First-principles data

Formula; Symmetry; System; Method; Remark; Result
Cs2S3; Cmc21; -; PET-MAD-S 1.6 (machine-learned potential); -; enthalpy of formation -1.0 eV per atom
BiPb; Fm-3m; (001) slab, slab thickness = 6.4 Å; WC; doubtful; near-Fermi-level density of states (DOS, window half-width ≈ 0.2 eV) 0.618 states/eV per atom
MgZn2S2Se; P3m1; (11-20) surface, 4.0 Å film; GGA-PBE; -; IP 6.1 eV
LiNaNbO6Ta; R3; -; RPBE; -; hole effective mass (harmonic mean over directions) 2.950 m₀
Hf4Se4Te3S; P3m1; -; optB88-vdW; doubtful: it includes the strain energy of another functional's geometry; enthalpy of formation -1.3 eV per atom
Mo2NbS8W; P1; P-for-S substitution (PS) (site 6 of 8), sublattice concentration 1/16; r²SCAN; -; near-Fermi-level density of states (DOS, window half-width ≈ 0.4 eV) 0.275 states/eV per atom
SnPb2Se2Te; Immm; (100) surface, 8.7 Å film; WC; -; IP 4.1 eV
C2GeSi3; Pm; Sn-for-Ge substitution (SnGe) (site 1 of 2), sublattice concentration 1/4; GGA-PBE; -; "lattice constant a 6.312 Å; cell parameter along the b axis 3.233 Å; unit-cell edge length c 8.211 Å; ⟨dNN⟩ (dopant site, 4-fold coordination) 2.481 Å; per-atom volume change ΔV/V0 3.667 %"
Al2As3Ga; P3m1; neutral Al monovacancy (VAl) (site 1 of 2), +1% biaxial strain in the (0001) plane (cubic {111}), 54-atom supercell; HSE; doubtful; "calculated largest spacing between adjacent energy levels near the Fermi level 1.102 eV; total spin magnetic moment of the cell 3 μB"
CdS5Zn4; R3m; -; Stillinger-Weber (force field); -; C44 24.88 GPa
1T-PtSe2; P-3m1; neutral Pt monovacancy (VPt), +1.5% biaxial (0001) strain, 27-atom supercell, Pt-rich conditions; PET-OMAD-S (machine-learned potential); doubtful: it includes the strain energy of another functional's geometry; defect formation energy 2.0 eV
4H-CSi; -; (10-10) slab, 5.3 Å layer with hydrogen surface passivation; GGA-PBEsol; -; electron affinity χ 2.0 eV